1. gaseous Mo(NCMe)2⁻, quartet, anion of: bis(acetonitrile)molybdenum: ωB97M-V//ωB97X-D3(BJ) relative electronic energy of the doublet state (quartet = 0) 0.24 eV
2. gaseous Fe(CO)3(thf)⁺, quartet, cation of: tricarbonyl(tetrahydrofuran)iron: r2SCAN-D4//ωB97X-D3(BJ) (remark: a ground state's spin is unsure) relative electronic energy of the doublet state (quartet = 0) -0.18 eV
3. gaseous CoCp(vtms)⁺, quartet, cation of: (cyclopentadienyl)(vinyltrimethylsilane)cobalt: r2SCAN-D4//ωB97X-D3(BJ) (remark: a ground state's spin is unsure) relative electronic energy of the doublet state (quartet = 0) -0.42 eV